First-principles data

α-quartz SiO2(0001) with 9.7 geminal silanols per nm², etch step (*O)SiF3 + SF4(g) → *OSF3 + SiF4(g) (SF4 breaking the last Si-O back bond; once the site has reacted with 1 HF), 1.44 nm² cell; HSE06-D3(BJ)//r²SCAN+rVV10 with a ωB97M-V cluster correction (remark: r2SCAN+rVV10 missed its lab check on barriers; the saddle may be that of another motion); E<sub>a</sub> from an intermediate: 1.81 eV; barrier height relative to the separated reactants: 1.49 eV; reverse activation energy from an intermediate: 1.14 eV; max(E<sub>later</sub> − E<sub>earlier</sub>) over all pairs of states on the reaction pathway, desorption included: 1.81 eV
an intermediate of the gas-phase ligand exchange Ru(acac)2(CO)2 + Al(CH3)2Cl → Ru(acac)Cl(CO)2 + Al(acac)(CH3)2, singlet, with both the old and the new bonds; acac: acetylacetonate; ωB97M-V//ωB97X-D3(BJ) (remark: not checked against measurements); relative enthalpy ΔH at 298 K (isolated reactants taken as zero): -94.8 kJ/mol